First-principles data

Task: estimate the MACE-MPA-0 (machine-learned potential) result for Zr4Ag3Au5 (space group I4mm) (remark: without LO-TO splitting).
Answer: highest Γ-point phonon frequency 191 cm^-1

Q: What does DFT (PBEsol) give for Mn3FeNi4 (space group P4/mmm) (remark: without LO-TO splitting)?
A: The highest Γ-point phonon frequency is 279 cm^-1.